Computed values

H2O* → OH* + H* on O-precovered, Si-terminated tetragonal MoSi2(112) (12.1 O/nm²), slab area 1.24 × 10⁻¹⁴ cm² per cell
functional: harmonic transition-state theory on optB88-vdW//rev-vdW-DF2
remark: the same calculation in rev-vdW-DF2 missed its lab check on clean surfaces' barriers; the surface itself rearranges; the layer rearranges into a higher form than its reference, and a lower one may exist; the layer has a lower arrangement that the search missed; may include a further rebuilding of the surface
log10 of the backward rate constant in s⁻¹ (300 °C, per site at unit coverages): -0.7

gas-phase reaction Pt(dmap)2 → Pt(dmap) + dmap, dmap: 1-dimethylamino-2-propoxo
functional: PBE0-D3(BJ)
Pt-O distance to the leaving ligand in the reactant: 2.001 Å
Pt-N distance to the leaving ligand in the reactant: 2.047 Å
total Wiberg-Mayer bond order to the leaving ligand: 0.91
Bader charge on the leaving ligand in the reactant: -0.39 e
electronic dissociation energy to unrelaxed fragments: 563 kJ/mol

amorphous GaZnO_x (Ga/Zn = 2/1), Zn atom (neighbours O at 1.91, 1.92, 2.01 and 2.04 Å; nearest metal Zn at 2.73 Å; 3.79 Å from the defect) at interstitial H (charge +1; as a hydroxyl; nearest metals Ga at 2.4 Å, Ga at 2.5 Å, Zn at 2.8 Å, Zn at 2.9 Å and Zn at 3.3 Å)
functional: HSE06 ΔSCF on r2SCAN geometries
remark: not checked against measurements; a learned potential made the glass; includes a lasting rearrangement of the glass; without the cell's charged background, about 0.2 eV higher per unit of positive charge
core-level Zn 2p binding-energy shift (relative to its element's mean in the defect-free film): -0.06 eV

m-phase HfO2(010) film between TiN(001) contacts, O atom (bonded to 2 Hf at 1.95 to 1.97 Å with an angle of 108°; 2.7 Å from the defect's centre; 4.3 Å into the monoclinic HfO2(010) from the electrode's outer plane) at interstitial O (2.1 Å into the monoclinic HfO2(010) from the electrode's outer plane) in a stack
functional: LAK ΔSCF on r2SCAN geometries
remark: atoms' shifts narrowly missed their lab check; one small model of the interface; the stack has a lower, rebuilt form; includes a wider rearrangement of the stack; atoms move off their sites; the oxide's binding energies are probably too high
core-level O 1s binding energy (from the Fermi level, calibrated to one measured line): 530.21 eV

polar orthorhombic (Pca21) Hf0.5Zr0.5O2 with La on 6.25% of the cation sites and compensating vacancies on 1.56% of the O sites, clamped to the polar phase's (001) plane at -2% biaxial strain, in its own lowest orientation, one quasi-random Hf15Zr15La2O63 cell
functional: PBEsol
remark: not checked against measurements
shortest edge of the pseudocubic cell: 4.959 Å
middle edge of the pseudocubic cell: 5.166 Å
longest edge of the pseudocubic cell: 5.293 Å

intralayer C interstitial in free-standing monolayer 2H-MoSe2
functional: r2SCAN+rVV10
most stable charge with Fermi level in mid gap: 0.00 e

the gas-phase reaction SnI4 + H2O → SnI3(OH) + HI
functional: transition-state theory on PBE0-D3(BJ)
remark: not checked against measurements; the saddle lies below the separated products; the barrier from the reactants' complex may be much higher
log10 of the rate per molecule in s⁻¹ under 100 Pa of the co-reactant (200 °C): -6.0
log10 of the rate per molecule in s⁻¹ under 100 Pa of the co-reactant (300 °C): -4.3
log10 of the rate per molecule in s⁻¹ under 100 Pa of the co-reactant (400 °C): -3.2

the aqueous cleavage of the V-O bond of VO(OH)2-OVO(OH)2 (a cluster model of V2O5) by H3PO4, 3 further explicit waters, etchant at 1 mol/L, a path on which the metal first binds the new group
functional: LC-ωPBE-D3(BJ)/SMD//B3LYP-D4
remark: this method missed its lab check; the metal has fewer neighbors than in many solids, so may react far more easily than its film; the metal may hold too few waters; ωB97M-V's barriers on metals are below measured ones; forms with a further bridge, which can be much lower, were left out
Gibbs energy barrier at 25 °C (largest rise from the reactants or any minimum reached first): 45.5 kJ/mol
log10 of the Eyring rate per bond in s⁻¹ (25 °C, 1 mol/L of etchant): 4.8

Si(100)-(2×1), with one H on each dimer atom, reaction Ru(C6H6)(chd) → Ru(C6H6)* + chd (Ru(C6H6)(chd) = (benzene)(1,3-cyclohexadiene)ruthenium), 1.18 nm² cell, gas at 10 Pa
functional: transition-state theory on rev-vdW-DF2//r2SCAN+rVV10
remark: this method missed its lab check on sticking probabilities; a lower path may exist; from a constrained structure, not a true saddle; the adsorbed product is no minimum; the products lie above the transition state; with estimated vibrations
log10 of the net rate per site in s⁻¹, ignoring competing reactions (150 °C): -13.3
log10 of the net rate per site in s⁻¹, ignoring competing reactions (250 °C): -10.9
log10 of the net rate per site in s⁻¹, ignoring competing reactions (350 °C): -9.2
log10 of the net rate per site in s⁻¹, ignoring competing reactions (450 °C): -8.0

gas-phase dissociative electron attachment e⁻ + AcOEt → CH3CH2OCO⁻ + CH3, parent molecule: ethyl acetate
functional: ωB97M-V//ωB97X-D3(BJ)
remark: not checked against measurements
thermochemical threshold energy at 0 K: 2.68 eV

ZnMe2 adsorbed on bare amorphous InGaZnO4, molecular adsorption, coverage 0.86 nm⁻²
functional: HSE06-D3//r2SCAN+rVV10
remark: not checked against measurements; one small patch, and a learned potential made the glass; at best metastable, as a reacted form is lower in r2SCAN+rVV10
adsorption energy (negative if bound): -1.27 eV

t-phase ZrO2 (P42/nmc) with 6.25% Ca (cation-site basis) and 3.12% compensating O vacancies (O-site basis), ε_xx = ε_yy = -2% referred to the polar phase's (001) plane, this phase's own lowest-energy orientation, one SQS realization, Zr30Ca2O62
functional: r2SCAN+rVV10
density: 5.958 g/cm³
effective polar phonon frequency: 243 cm-1

decomposition of adsorbed CH3CO to adsorbed CH3 and adsorbed CO on the Rh(111) surface
functional: harmonic transition-state theory on RPBE//rev-vdW-DF2
log10 of the forward rate constant in s⁻¹ (200 °C): 0.0
log10 of the forward rate constant in s⁻¹ (300 °C): 2.2
log10 of the forward rate constant in s⁻¹ (400 °C): 3.8
log10 of the backward rate constant in s⁻¹ (300 °C, per site at unit coverages): -1.0

WCl6 adsorbed on α-cristobalite SiO2(101) with 4.9 single silanols per nm², coverage 0.61 per nm², intact
functional: r2SCAN+rVV10
net Bader charge on the adsorbate: 0.01 e
vacuum level shift on adsorption: -0.14 eV

amorphous Si3N4 film surface with NH2 and NH site densities of 4.3 and 4.3 nm⁻², respectively, reaction N-H* + Hf(NO3)4 → N-Hf(NO3)3* + HNO3, supercell area 1.16 nm², p_gas = 10 Pa
functional: transition-state theory on r2SCAN+rVV10
remark: not checked against measurements; its edge-sharing tetrahedra may be unusually reactive; one patch of a glass that a learned potential made; the slab has a lower form
Arrhenius activation energy of desorption of the gaseous product (250 °C): 0.46 eV
log10 of the prefactor of desorption of the gaseous product in s⁻¹ (250 °C): 16.9
log10 of the rate constant of desorption of the gaseous product in s⁻¹ (250 °C): 12.5

Mg-doped monoclinic ZrO2 (P21/c) with Mg on 6.25% of cation sites and charge-compensating vacancies on 3.12% of O sites, ε_xx = ε_yy = 0% referred to the polar phase's (001) plane, this phase's own lowest-energy orientation, one SQS realization, Zr30Mg2O62
functional: r2SCAN+rVV10
mean Born effective charge of Mg: 2.25 e
mean Born effective charge of Zr: 5.22 e
mean Born effective charge of O: -2.60 e

a-InGaZnO (In:Ga:Zn = 3:2:1), O atom (bonded to 4 In; 3.57 Å from the defect) at an O vacancy holding one H (charge +1; as H on metal; the missing O was bonded to 2 In and 2 Ga; nearest metals Ga at 2.1 Å, In at 2.2 Å, In at 2.2 Å, Ga at 2.4 Å and In at 3.5 Å)
functional: HSE06 on r2SCAN geometries
remark: such values missed their lab check; a learned potential made the glass
quadrupole coupling C_Q of ¹⁷O: 2.94 MHz

gaseous AsMe2(SH)
functional: PBE0-D3(BJ)
As-C distance (centre to ligand): 1.961 Å
As-S distance (centre to ligand): 2.252 Å
intrinsic atomic orbital charge on the central As: 0.53 e
Bader charge on the central As: 0.91 e

Pbcn ZrO2 (001) slab in vacuum (6 cation layers), Miller indices referred to a 5.0 × 5.6 × 5.2 Å cell, 1 H2O adsorbed per 28 Å² surface cell on each side
functional: PBEsol on r2SCAN+rVV10 geometries
remark: the same calculation in r2SCAN+rVV10 missed its lab check; the Pbcn crystal isn't quite a minimum; it may have no barrier to the lower form; only metastable
surface energy (mean of both faces, relative to the crystal and free H2O at 0 K): 0.69 J/m²

HfF4(100) with one added HfF4 unit, ligand transfer F* + SiCl4 → Cl* + SiFCl3, which hands Cl to the added Hf atom (originally bonded to 6 F), periodic surface cell, 1.52 nm² in area
functional: transition-state theory on HSE06-D3(BJ)//r2SCAN+rVV10
remark: r2SCAN+rVV10 missed its lab check on barriers
log10 of the rate of crossing the barrier in s⁻¹ (from the gas at 1 Torr, per free site, 150 °C): -2.2
log10 of the rate of crossing the barrier in s⁻¹ (from the gas at 1 Torr, per free site, 250 °C): -1.8
log10 of the rate of crossing the barrier in s⁻¹ (from the gas at 1 Torr, per free site, 350 °C): -1.5
log10 of the rate constant of crossing the barrier in s⁻¹ (from the adsorbed state, 150 °C): 3.3
log10 of the rate constant of crossing the barrier in s⁻¹ (from the adsorbed state, 250 °C): 4.8
log10 of the rate constant of crossing the barrier in s⁻¹ (from the adsorbed state, 350 °C): 5.9

neutral In atom interacting with a neutral Sn atom in vacuum, spin treatment: unrestricted, state: lowest found
functional: scalar-relativistic r2SCAN
expectation value of S² (0.8 Å apart): 0.76
expectation value of S² (0.9 Å apart): 0.75
expectation value of S² (1 Å apart): 0.76
expectation value of S² (1.1 Å apart): 0.76
expectation value of S² (1.2 Å apart): 0.76
expectation value of S² (1.3 Å apart): 0.76

a regular Zn-O bond near the interface of amorphous HfO2 on amorphous InGaZnO4, 0.4 Å into the amorphous HfO2 from interface 1, total charge 0, reaction: among the atoms of Zn-O + HF, a step that breaks Ga-O, Ga-O, Zn-O, Zn-O, O-H, Hf-O and Hf-O and forms Zn-O, O-H and Hf-O
functional: HISS
remark: one path at one site in one model; a more direct path may be much lower; more than one step, with one saddle converged; not checked against measurements
energy of the transition state relative to the neutral site alone and HF in the gas: 0.80 eV

splitting of an adsorbed B2 molecule into 2 B adatoms on Ru(10-15)
functional: r2SCAN+rVV10//rev-vdW-DF2
remark: the same calculation in rev-vdW-DF2 missed its lab check
activation barrier from the adsorbed reactant: 0.63 eV

gas-phase reaction Al(Me-amd)(CH3)2 → Al(CH3NC(CH3)NCH2)(CH3)2 + H, Me-amd: N,N'-dimethylacetamidinate
functional: a collision-limit estimate on PBE0-D3(BJ) with Lindemann falloff
remark: not checked against measurements
log10 of an upper bound on the rate constant in s⁻¹ (300 °C, in 100 Pa of N2): -15.2